crystal, theory, stretched W-N bond length in the TS geometry (bond breaking) [angstrom], "abs(ν_imag) at the TS, rigid slab [1/cm]", total net Bader charge of the adsorbed species in the TS geometry [e], "ZPE correction to E_a,fwd [eV]"
W(CH3NCH2)(a) → W(a) + CH3NCH2(a) on the (110) face of tungsten, rev-vdW-DF2, 2.90, 160, -0.90, -0.03